DFT results

hybrid DFT (HSE06) gives ErZrCo2 in Fm-3m (+1.5% biaxial strain in the (110) plane) a calculated band gap E_g of 0.00 eV.